DFT results

RPBE//rev-vdW-DF2 predicts that the surface reaction cyclo[CH2CH2CH2CH2CH](ads) → cyclo[CH2CH2CH2CHCH](ads) + H(ads) on Ir(100) has an activation energy (Ea) relative to the adsorbed reactant state of 0.32 eV.

r²SCAN+rVV10//rev-vdW-DF2 predicts that the reaction Ru(hfac)2(CO)2* → Ru(CF3C(O)CC(CF3)O)(hfac)(CO)2* + H* on Ru(0001) precovered with 5.0 H per nm² (1.59 nm² cell, hfac: hexafluoroacetylacetonate) (remark: the same calculation in rev-vdW-DF2 missed its lab check on clean surfaces' barriers; the search may have missed a lower arrangement of the layer) has an activation energy (Ea) relative to the adsorbed reactant state of 0.92 eV and a ΔΔE_TS (covered − clean, each vs. gas phase) of -0.06 eV.

RPBE//rev-vdW-DF2 gives MoF6* → MoF5* + F* on Mo(321) precovered with 10.8 NH/nm² (1.11 nm² cell) (remark: the layer rearranges into a higher form than its reference, and a lower one may exist; further bonds break past the saddle) an activation energy (Ea) relative to the adsorbed reactant state of 1.97 eV and a transition-state energy relative to the gas-phase reactant of 0.22 eV.

r²SCAN+rVV10//rev-vdW-DF2 predicts that the reaction Rh(C2H4)2(acac)* → Rh(CH3C(O)CHC(CH2)O)(C2H4)2* + H* on Rh(111) precovered with 10.2 O per nm² (1.57 nm² cell, acac: acetylacetonate) (remark: the same calculation in rev-vdW-DF2 missed its lab check on clean surfaces' barriers; the energy of spin polarization is rev-vdW-DF2's; includes a transfer of charge that depends on the cell, and is probably overstated; the slab's lower magnetic state isn't used) has an activation energy (Ea) relative to the adsorbed reactant state of 1.06 eV.